Calculated properties

According to SevenNet-0 (machine-learned potential), a (001) slab of SbVO4 (No. 14) (10.3 Å film) (remark: not the ground state) has a surface formation energy of 0.9 J m-2.
According to PBEsol, Fe2CrMn (No. 71) has a longitudinal acoustic velocity (polycrystalline average) of 6.679 km/s, a polycrystalline transverse sound velocity of 3.365 km/s and an elastic Debye temperature θ_D of 508.0 K.